Simulation summary

Compound, Symmetry, Case, Functional, Remark, Result
Pt2Al3, P-3m1, -, DFT-PBEsol, -, "electronic density of states near the Fermi level (within about 0.2 eV) 0.173 states/eV per atom; Drude plasma energy ħω_p averaged over directions 5.434 eV; in-plane Drude plasma frequency 5.933 eV; unscreened plasma frequency along c 4.267 eV; product of resistivity and electron mean free path, averaged over directions 17.11 10⁻¹⁶ Ω m²; bulk resistivity × MFP, basal plane 14.34 10⁻¹⁶ Ω m²"
Sr3Fe2PbO9, P-3m1, -, DFT-PBEsol, doubtful: it relaxed to a cell whose proportions differ from the given one's by over 8%, bulk modulus B0 78 GPa
PS, C2/c, under an applied pressure of 3 GPa, PET-MAD-S 1.6+D3(BJ) (machine-learned potential), -, frequency of the lowest Γ-point optical mode (negative values denote imaginary frequencies) 10.84 cm⁻¹
ZrIr2Zn, P4/mmm, -, hybrid DFT (HSE06), doubtful, ⟨vF⟩ 5.630 10⁵ m/s